Simulation summary

| Crystal | Symmetry | Case | Functional | Perpendicular distance d⊥ above the bulk-terminated terrace [Å] | Shortest nitrogen-iridium distance [Å] |
|---|---|---|---|---|---|
| cubic Ir | Fm-3m | atomic N_ads on the (111) face, unreconstructed, with the B step (close-packed, with a triangular microfacet), on the vicinal (332) surface with terraces 12.5 Å wide, one N per 8.1 Å of step, with N in the terrace's middle, in an fcc hollow, bonded to 3 Ir of the terrace | GGA-PBEsol | 1.19 | 1.96 |